[harmonic transition-state theory on RPBE//rev-vdW-DF2] Ir(CH2CHCH2)2* fragmentation step giving Ir(CH2CHCH2)* + CH2CHCH2* on an Ir(111) slab (remark: the saddle is mainly another motion than the bond's breaking): lg(k_fwd/s⁻¹) at 200 °C = 5.8, lg(k_fwd/s⁻¹) at 300 °C = 7.0, lg(k_fwd/s⁻¹) at 400 °C = 7.9, log10(k_rev/s⁻¹) at 300 °C, per site at unit coverages = 1.8
[harmonic transition-state theory on rev-vdW-DF2] step Ir(CH2CHCH2)* + H* → Ir* + CH3CHCH2* on the Al/Ir-terminated IrAl(110) surface (remark: this method missed its lab check on barriers; a much lower path may exist): log10 of the forward reaction rate per site in s⁻¹ at unit coverages and 200 °C = -2.1, log10 of the forward reaction rate per site in s⁻¹ at unit coverages and 300 °C = 0.3, log10 of the forward reaction rate per site in s⁻¹ at unit coverages and 400 °C = 2.1, log10(k_rev/s⁻¹) at 300 °C, per site at unit coverages = 8.7
[harmonic transition-state theory on rev-vdW-DF2] surface reaction NH* + O* → OH* + N* on the Al-terminated Al3Ti(110) surface (remark: this method missed its lab check on barriers): log10 of the forward reaction rate per site in s⁻¹ at unit coverages and 200 °C = 1.3, log10 of the forward reaction rate per site in s⁻¹ at unit coverages and 300 °C = 3.5, log10 of the forward reaction rate per site in s⁻¹ at unit coverages and 400 °C = 5.1, log10(k_rev/s⁻¹) at 300 °C, per site at unit coverages = 13.1
[harmonic transition-state theory on RPBE//rev-vdW-DF2] reaction NH* + O* → OH* + N* on Si-terminated C54-TiSi2(111): log10 of the forward reaction rate per site in s⁻¹ at unit coverages and 200 °C = 6.9, log10 of the forward reaction rate per site in s⁻¹ at unit coverages and 300 °C = 8.0, log10 of the forward reaction rate per site in s⁻¹ at unit coverages and 400 °C = 8.7, log10(k_rev/s⁻¹) at 300 °C, per site at unit coverages = 10.9
[harmonic transition-state theory on rev-vdW-DF2] dissociation of adsorbed HCN into adsorbed CH and adsorbed N on the N-terminated (10-11) surface of ε-TaN (remark: this method missed its lab check on barriers; the barrier may be too low, as DFT didn't follow the whole path): lg(k_fwd/s⁻¹) at 200 °C = -8.4, lg(k_fwd/s⁻¹) at 300 °C = -4.6, lg(k_fwd/s⁻¹) at 400 °C = -1.9, log10(k_rev/s⁻¹) at 300 °C, per site at unit coverages = -8.9, common logarithm of the reaction probability per molecule striking the surface from the gas at 300 °C = 0.0
[harmonic transition-state theory on rev-vdW-DF2] bond scission of adsorbed MoO2I2 that gives MoOI2* and O* on molybdenum (321) (remark: this method missed its lab check on barriers; it probably has a faster way to split; further bonds break past the saddle): lg(k_fwd/s⁻¹) at 200 °C = 10.5, lg(k_fwd/s⁻¹) at 300 °C = 10.8, lg(k_fwd/s⁻¹) at 400 °C = 11.1, common logarithm of the reaction probability per molecule striking the surface from the gas at 300 °C = 0.0
[harmonic transition-state theory on optB88-vdW//rev-vdW-DF2] the reaction RhCl(CO)2* + H* → Rh(CO)2* + HCl* on Rh(111) precovered with 11.9 H per nm², 1.01 nm² cell (remark: the same calculation in rev-vdW-DF2 missed its lab check on clean surfaces' barriers; no saddle was found on the path; may be too fast, as any rise to the separated fragments isn't counted): log10 of the forward reaction rate per site in s⁻¹ at unit coverages and 200 °C = 1.9, log10 of the forward reaction rate per site in s⁻¹ at unit coverages and 300 °C = 4.4, log10 of the forward reaction rate per site in s⁻¹ at unit coverages and 400 °C = 6.2
[harmonic transition-state theory on RPBE//rev-vdW-DF2] the reaction SiClI* → SiI* + Cl* on Si-terminated PtSi(011) (axes b < a < c): lg(k_fwd/s⁻¹) at 200 °C = 9.5, lg(k_fwd/s⁻¹) at 300 °C = 10.0, lg(k_fwd/s⁻¹) at 400 °C = 10.4, log10(k_rev/s⁻¹) at 300 °C, per site at unit coverages = 4.9
[harmonic transition-state theory on optB88-vdW//rev-vdW-DF2] the reaction Al(CH3)Cl2* → AlCl2* + CH3* on Al-terminated γ-TiAl(110) (remark: the same calculation in rev-vdW-DF2 missed its lab check on barriers): lg(k_fwd/s⁻¹) at 200 °C = 8.2, lg(k_fwd/s⁻¹) at 300 °C = 8.9, lg(k_fwd/s⁻¹) at 400 °C = 9.4, log10(k_rev/s⁻¹) at 300 °C, per site at unit coverages = 10.9, common logarithm of the reaction probability per molecule striking the surface from the gas at 300 °C = 0.0
[harmonic transition-state theory on r²SCAN+rVV10//rev-vdW-DF2] surface reaction Al(C2H5)3(a) → Al(C2H5)2(a) + C2H5(a) on Al-terminated RuAl(100) with O preadsorbed at 15.8 atoms nm⁻², 1.07 nm² cell (remark: the same calculation in rev-vdW-DF2 missed its lab check on clean surfaces' barriers; the surface itself rearranges; an adsorbed state may be short-lived; it may split as it lands; may include a further rebuilding of the surface; may be too fast, as any rise to the separated fragments isn't counted): lg(k_fwd/s⁻¹) at 200 °C = 10.7, lg(k_fwd/s⁻¹) at 300 °C = 11.0, lg(k_fwd/s⁻¹) at 400 °C = 11.2
[harmonic transition-state theory on r²SCAN+rVV10//rev-vdW-DF2] SiFI(a) → SiF(a) + I(a) on the (110) face of CsCl-prototype RuSi terminated by both Ru and Si (remark: the same calculation in rev-vdW-DF2 missed its lab check on barriers): lg(k_fwd/s⁻¹) at 200 °C = 11.7, lg(k_fwd/s⁻¹) at 300 °C = 11.8, lg(k_fwd/s⁻¹) at 400 °C = 11.8, log10(k_rev/s⁻¹) at 300 °C, per site at unit coverages = 8.0
[harmonic transition-state theory on rev-vdW-DF2] step from cyclo[C(CC)CHCHCHCHCH]* and O* (initial state) to cyclo[C(CC)CCHCHCHCH]* and OH* (final state) on the Ru(10-15) facet (remark: this method missed its lab check on barriers): log10 of the forward reaction rate per site in s⁻¹ at unit coverages and 200 °C = -2.1, log10 of the forward reaction rate per site in s⁻¹ at unit coverages and 300 °C = 0.6, log10 of the forward reaction rate per site in s⁻¹ at unit coverages and 400 °C = 2.5, log10(k_rev/s⁻¹) at 300 °C, per site at unit coverages = 4.1
[harmonic transition-state theory on optB88-vdW//rev-vdW-DF2] CH3F* → CH3* + F* on the Si-terminated (10-11) surface of hexagonal MoSi2 (remark: the same calculation in rev-vdW-DF2 missed its lab check on barriers): lg(k_fwd/s⁻¹) at 200 °C = 5.3, lg(k_fwd/s⁻¹) at 300 °C = 6.5, lg(k_fwd/s⁻¹) at 400 °C = 7.4, log10(k_rev/s⁻¹) at 300 °C, per site at unit coverages = -10.7, common logarithm of the reaction probability per molecule striking the surface from the gas at 300 °C = -5.3
[harmonic transition-state theory on r²SCAN+rVV10//rev-vdW-DF2] the reaction CHNH2* → CHNH* + H* on Co/Si-terminated CoSi(100) (remark: the same calculation in rev-vdW-DF2 missed its lab check on barriers; the slab's lower magnetic state isn't used): lg(k_fwd/s⁻¹) at 200 °C = 2.4, lg(k_fwd/s⁻¹) at 300 °C = 4.3, lg(k_fwd/s⁻¹) at 400 °C = 5.6, log10(k_rev/s⁻¹) at 300 °C, per site at unit coverages = 5.4
[harmonic transition-state theory on optB88-vdW//rev-vdW-DF2] the reaction CH3NH2* → CH2NH2* + H* on Si-terminated NiSi2(111) (remark: the same calculation in rev-vdW-DF2 missed its lab check on barriers): lg(k_fwd/s⁻¹) at 200 °C = -6.3, lg(k_fwd/s⁻¹) at 300 °C = -2.8, lg(k_fwd/s⁻¹) at 400 °C = -0.4, log10(k_rev/s⁻¹) at 300 °C, per site at unit coverages = -1.6, common logarithm of the reaction probability per molecule striking the surface from the gas at 300 °C = -10.7
[harmonic transition-state theory on optB88-vdW//rev-vdW-DF2] reaction (Cp)* → cyclo[CCHCHCHCH]* + H* on Si-terminated MnP-type RhSi(011) (axes b < a < c) (remark: the same calculation in rev-vdW-DF2 missed its lab check on barriers; the barrier may be too low, as DFT didn't follow the whole path): lg(k_fwd/s⁻¹) at 200 °C = 0.6, lg(k_fwd/s⁻¹) at 300 °C = 2.8, lg(k_fwd/s⁻¹) at 400 °C = 4.3, log10(k_rev/s⁻¹) at 300 °C, per site at unit coverages = 4.8
[harmonic transition-state theory on optB88-vdW//rev-vdW-DF2] reaction Al(N(CH3)2)(EtCp)* → Al(N(CH3)2)* + (EtCp)* on Al/Co-terminated CoAl(110) (remark: the same calculation in rev-vdW-DF2 missed its lab check on barriers; the program warned about an electronic state): lg(k_fwd/s⁻¹) at 200 °C = 10.8, lg(k_fwd/s⁻¹) at 300 °C = 11.4, lg(k_fwd/s⁻¹) at 400 °C = 11.8, log10(k_rev/s⁻¹) at 300 °C, per site at unit coverages = 8.5
[harmonic transition-state theory on RPBE//rev-vdW-DF2] CH3NCH2CHN(CH3)CH3(ads) → CH3NCH2CHN(CH2)CH3(ads) + H(ads) on NiSi(111) with mixed Ni/Si termination: lg(k_fwd/s⁻¹) at 200 °C = 5.0, lg(k_fwd/s⁻¹) at 300 °C = 6.6, lg(k_fwd/s⁻¹) at 400 °C = 7.7, log10(k_rev/s⁻¹) at 300 °C, per site at unit coverages = 3.8
[harmonic transition-state theory on optB88-vdW//rev-vdW-DF2] the reaction (Cp)* → cyclo[CCHCHCHCH]* + H* on Al/Ni-terminated NiAl(110) precovered with 12.8 Al per nm², 0.94 nm² cell (remark: the same calculation in rev-vdW-DF2 missed its lab check on clean surfaces' barriers; the surface itself rearranges): lg(k_fwd/s⁻¹) at 200 °C = -2.5, lg(k_fwd/s⁻¹) at 300 °C = 0.1, lg(k_fwd/s⁻¹) at 400 °C = 2.0
[harmonic transition-state theory on rev-vdW-DF2] Ta(CH3)3Cl2* → Ta(CH3)2Cl2* + CH3* on Al-terminated Al3Ta(110) (remark: this method missed its lab check on barriers; an adsorbed state has a lower form, perhaps behind a barrier; DFT didn't follow the whole path): lg(k_fwd/s⁻¹) at 200 °C = 6.9, lg(k_fwd/s⁻¹) at 300 °C = 7.5, lg(k_fwd/s⁻¹) at 400 °C = 7.9
[harmonic transition-state theory on RPBE//rev-vdW-DF2] reaction Ni(dmap)2* → Ni(CH3N(CH3)CH2C(CH3)O)(dmap)* + H* on Ni-terminated δ-Ni2Si(100) (axes b < a < c), dmap: 1-dimethylamino-2-propoxide (remark: the barrier may be too low, as DFT didn't follow the whole path): lg(k_fwd/s⁻¹) at 200 °C = 1.3, lg(k_fwd/s⁻¹) at 300 °C = 3.3, lg(k_fwd/s⁻¹) at 400 °C = 4.8, log10(k_rev/s⁻¹) at 300 °C, per site at unit coverages = -0.5, common logarithm of the reaction probability per molecule striking the surface from the gas at 300 °C = -12.6
[harmonic transition-state theory on r²SCAN+rVV10//rev-vdW-DF2] formation of cyclo[CCCHCHCH]* and H* from cyclo[CCHCHCHCH]* on the Al3Sc(111) facet with Al/Sc termination (remark: the same calculation in rev-vdW-DF2 missed its lab check on barriers): lg(k_fwd/s⁻¹) at 200 °C = 0.5, lg(k_fwd/s⁻¹) at 300 °C = 2.7, lg(k_fwd/s⁻¹) at 400 °C = 4.2, log10(k_rev/s⁻¹) at 300 °C, per site at unit coverages = 0.6
[harmonic transition-state theory on rev-vdW-DF2] reaction OCHC(O)O* + O* → OC(O)CO* + OH* on the Cu(111) surface (remark: this method missed its lab check on barriers): log10 of the forward reaction rate per site in s⁻¹ at unit coverages and 200 °C = 6.8, log10 of the forward reaction rate per site in s⁻¹ at unit coverages and 300 °C = 7.8, log10 of the forward reaction rate per site in s⁻¹ at unit coverages and 400 °C = 8.6, log10(k_rev/s⁻¹) at 300 °C, per site at unit coverages = 8.2
[harmonic transition-state theory on optB88-vdW//rev-vdW-DF2] bond scission of adsorbed SiH2CH3 that gives SiHCH3* and H* on nickel (111) (remark: the same calculation in rev-vdW-DF2 missed its lab check on barriers): lg(k_fwd/s⁻¹) at 200 °C = 13.0, lg(k_fwd/s⁻¹) at 300 °C = 13.0, lg(k_fwd/s⁻¹) at 400 °C = 13.1, log10(k_rev/s⁻¹) at 300 °C, per site at unit coverages = 10.3
[harmonic transition-state theory on r²SCAN+rVV10//rev-vdW-DF2] the reaction SiCH3* → CH3* + Si* on Si-terminated TaSi2(10-12) (remark: the same calculation in rev-vdW-DF2 missed its lab check on barriers): lg(k_fwd/s⁻¹) at 200 °C = -5.9, lg(k_fwd/s⁻¹) at 300 °C = -2.6, lg(k_fwd/s⁻¹) at 400 °C = -0.4, log10(k_rev/s⁻¹) at 300 °C, per site at unit coverages = 0.1
[harmonic transition-state theory on optB88-vdW//rev-vdW-DF2] dissociation of adsorbed CHCHCHC into CCHCHC* and H* on Si-terminated NbSi2(10-12) (remark: the same calculation in rev-vdW-DF2 missed its lab check on barriers): lg(k_fwd/s⁻¹) at 200 °C = 5.1, lg(k_fwd/s⁻¹) at 300 °C = 6.5, lg(k_fwd/s⁻¹) at 400 °C = 7.5, log10(k_rev/s⁻¹) at 300 °C, per site at unit coverages = 6.7
[harmonic transition-state theory on rev-vdW-DF2] the reaction Ir(Me-amd)(CO)* → Ir(Me-amd)* + CO* on Si-terminated IrSi(011) (axes b < a < c), Me-amd: N,N'-dimethylacetamidinate (remark: this method missed its lab check on barriers): lg(k_fwd/s⁻¹) at 200 °C = -0.4, lg(k_fwd/s⁻¹) at 300 °C = 1.9, lg(k_fwd/s⁻¹) at 400 °C = 3.5, log10(k_rev/s⁻¹) at 300 °C, per site at unit coverages = 7.6
[harmonic transition-state theory on optB88-vdW//rev-vdW-DF2] (CH3)3CN ligand transfer from adsorbed W((CH3)3CN)(N(CH3)2) to the W(110) surface leaving adsorbed W(N(CH3)2) (remark: the same calculation in rev-vdW-DF2 missed its lab check on barriers; an earlier saddle may be higher; the saddle is mainly another motion than the bond's breaking): lg(k_fwd/s⁻¹) at 200 °C = 5.8, lg(k_fwd/s⁻¹) at 300 °C = 7.0, lg(k_fwd/s⁻¹) at 400 °C = 7.8, log10(k_rev/s⁻¹) at 300 °C, per site at unit coverages = 8.4
[harmonic transition-state theory on r²SCAN+rVV10//rev-vdW-DF2] reaction Al(CH3)2Cl* → Al(CH3)Cl* + CH3* on Al-terminated θ-CuAl2(001) precovered with 15.7 Al per nm², 1.46 nm² cell (remark: the same calculation in rev-vdW-DF2 missed its lab check on clean surfaces' barriers; may be too fast, as any rise to the separated fragments isn't counted): lg(k_fwd/s⁻¹) at 200 °C = 11.1, lg(k_fwd/s⁻¹) at 300 °C = 11.3, lg(k_fwd/s⁻¹) at 400 °C = 11.5, common logarithm of the reaction probability per molecule striking the surface from the gas at 300 °C = 0.0
[harmonic transition-state theory on optB88-vdW//rev-vdW-DF2] SiBrI_ads → SiI_ads + Br_ads on silicon-terminated tetragonal WSi2(112) (remark: the same calculation in rev-vdW-DF2 missed its lab check on barriers): lg(k_fwd/s⁻¹) at 200 °C = 9.3, lg(k_fwd/s⁻¹) at 300 °C = 9.8, lg(k_fwd/s⁻¹) at 400 °C = 10.2, log10(k_rev/s⁻¹) at 300 °C, per site at unit coverages = 7.0